a (11-20)-oriented intermetallic RuNi2Cu surface [R3m] (5.1 Å film) was studied in r²SCAN (remark: doubtful), where its magnetic moment per atom equals 0.73 μB per atom. Within GGA-PBEsol, neutral antisite boron on the iron sublattice (BFe) in B2 Fe1 O4 [C2/c] (28-atom cell, from the pure elements) (remark: not the ground state; doubtful: two programs disagree under PBEsol) is found to have an E_f of 2.64 eV. a (11-20)-oriented Cd1 Mg1 S1 Te1 surface [R3m] (6.5 Å film) was studied in HSE, where its EA equals 3.35 eV. As substituting for Sn in Ti2SnN [P63/mmc] (1 in 8) was studied in OFR2, where its density of states within about 0.4 eV of the Fermi energy equals 0.650 states/eV per atom. Within r²SCAN, a (0001) film of intermetallic Fe2Co3 (about 8 Å thick ({111} on the underlying cubic axes), with Ni for the outermost Co) is found to have a work function Φ of 4.39 eV. Within r²SCAN+D4, a (101) slab of BeCu2I4 (beryllium copper iodide) [I-42m] (21.0 Å film) is found to have an ionization potential (IP) of 5.36 eV. Carbon substituting for boron (CB) (site 3 of 4) in FeCo2NiB4 (iron cobalt nickel boride) [Pm] (1 in 16) was studied in AM05, where its density of states within about 0.4 eV of the Fermi energy equals 0.419 states/eV per atom. Cu3 Sb1 Te4 [Pmn2_1] was studied in GGA-PBEsol (remark: without LO-TO splitting), where its highest phonon wavenumber at q = 0 (without LO–TO splitting) equals 195 cm-1. Within MEAM (force field), a (001)-oriented intermetallic Co4Ni surface [Immm] (12.2 Å film) is found to have a surface energy of 1.91 J m-2. Within BLYP, RuIr2Co [I4/mmm] is found to have a density of states within about 0.2 eV of the Fermi energy of 1.259 states/eV per atom, a mean Fermi speed of 4.251 10⁵ m/s, a degree of spin polarisation around EF of 0.22 % and a maximum spin magnetic moment on a single atom of 0.367 Bohr magnetons. a (100)-oriented intermetallic AgCu7 surface [I4/mmm] (7.3 Å film) was studied in HSE, where its density of states within about 0.2 eV of the Fermi energy equals 0.232 states/eV per atom. Cu substituting for Mn in B2 NiMn [Pm-3m] (1 in 16) was studied in r²SCAN, where its unit-cell edge length a equals 2.909 Å, its doped-site bond distance d_avg, averaged over the 8 nearest neighbours equals 2.537 Å and its volumetric strain based on volume per atom equals -1.036 %.